ordered WNbGe<sub>0.5</sub>Si<sub>3.5</sub> [Pm]
functional: MACE-MPA-0 (machine-learned potential)
ΔH<sub>f</sub>: -0.38 eV/atom